Calculated properties

When O_i point defect near the interface of a-HfO2 on a-InGa3Zn2O8 (6.3 Å into the amorphous InGa3Zn2O8 from interface 1, bonded to 1 Ga + 1 O at charge +1, bonded to 1 Ga + 1 In + 2 Zn at charge -2) is calculated with TASK (remark: one site in one model; the glass itself may hold the carrier; the same calculation in HSE06 missed its lab check), the thermodynamic transition level ε(+1/0) relative to the valence band maximum of amorphous InGa3Zn2O8 is 0.32 eV.
We ran HSE on N on O's site with added H near the interface of amorphous Al2O3 on amorphous InGa3Zn2O8 (6.3 Å into the amorphous InGa3Zn2O8 from interface 1) (remark: one site in one model; a metastable level; the glass itself may hold the carrier; includes a wider rearrangement of the stack; an unsure charge correction; this method missed its lab check) and found that its thermodynamic transition level ε(+3/+2) relative to the valence band maximum of amorphous InGa3Zn2O8 is 2.27 eV.